Calculated properties

PET-MAD-S 1.6 (machine-learned potential) gives tetragonal ordered Cs₀.₅Rb₀.₅H (P4/mmm, no. 123) (biaxially strained by -2.4% in the (110) plane) a volume of 24.7 Å³ per atom.
HSE06 gives tetragonal RbTlCu₂F₆ (I422, no. 97) (pressure: 4 GPa) a calculated band gap of 0.00 eV.